Within DFT-LDA, the magnesium cadmium mercury sulfide Mg3CdHg2S6 (C2/m) (remark: doubtful: it includes the strain energy of another functional's geometry) is found to have a formation energy referenced to the R-3m phases of MgHgS2 and MgCdS2 of -1.376 meV/atom.